First-principles data

## Hf5O2Zn2Zr (Amm2, orthorhombic), at 8 GPa
DFT-r2SCAN results
unit-cell parameter a: 8.631 Å
lattice parameter b: 3.319 Å
cell parameter along the c axis: 10.87 Å
mass density: 12.23 g/cm³
average distance from each atom to its closest neighbor: 2.327 Å
shortest center-to-vertex distance in the Zr coordination polyhedron: 2.253 Å